DFT results

Formula	Space group	Functional	Remark	Formation energy [eV/atom]
Pt5ZnAl2	Cmmm, #65	HSE	doubtful: it includes the strain energy of another functional's geometry	-0.96
Mo5RuGe2	P-4m2, #115	OFR2	doubtful: it includes the strain energy of another functional's geometry	-0.07
MoW3Se7Te	P3m1, #156	HSE06+D3(BJ)	-	-0.60
Ge2TiTe4	C2/m, #12	DFT-LDA	-	-0.28
HfSnPtSe6	P3m1, #156	SevenNet-0 (machine-learned potential)	doubtful: it includes the strain energy of another functional's geometry	-0.69
TiVNiSi3	Amm2	MACE-MPA-0 (machine-learned potential)	-	-0.47
KDyO2	R-3m, #166	GGA-PBEsol	-	-2.77
C28H18P6	P-1, #2	r2SCAN+D3(BJ)	-	0.16